Computed values

Crystal & Symmetry & System & Theory & Remark & Ionization potential [eV] \\
\hline
Janus SnSSe & P3m1 & sheet, 1 layer & PBEsol+D3(BJ)+SOC & doubtful & 6.16 \\